Within hybrid DFT (HSE06), P2 Sn1 Zn1 (Pmc21) is found to have a ΔH_f of -0.25 eV/atom. Measurements on P2 Sn1 Zn1 (I-42d) find a formation enthalpy of -86.6 kJ/mol.
Within r2SCAN+U, Cs2LiFeF6 (P-3m1) is found to have a ΔH_f of -2.96 eV/atom.
Ti2VRh3As3 (I-4m2) was studied in DFT (r2SCAN), where its ΔH_f equals -0.84 eV/atom.
CsCrBr3 (P63/mmc) was studied in r2SCAN+rVV10, where its ΔH_f equals -1.47 eV/atom.